Calculated properties

clean InP(110), reaction AsH2C(CH3)3(g) → AsHC(CH3)3* + H* (dissociative adsorption; AsHC(CH3)3 goes to the In atom and H to the P atom) at two top atoms that surface each other across a trough (bare In and bare P), 1.47 nm² cell | r²SCAN+rVV10 | As–In interatomic distance for the new bond in the product structure 2.64 Å | H–P interatomic distance for the new bond in the product structure 1.42 Å